crystal  system  method  remark  log10(θ) at adsorption-desorption equilibrium for the intact molecule, 250 °C, reactions ignored
methylated amorphous SiO2 (a model of SiOCH), with 2.8 Si-CH3 and 1.4 OH per nm², carrying the product of O-H* + Ru(cymene)(chd) → O-Ru(cymene)(chd·H)*  H2 adsorbed, 1.45 nm² supercell, gas pressure 10 Pa  transition-state theory on optB88-vdW//r2SCAN+rVV10  not checked against measurements; one patch of a glass that a learned potential made; the slab may have a lower form  -7.5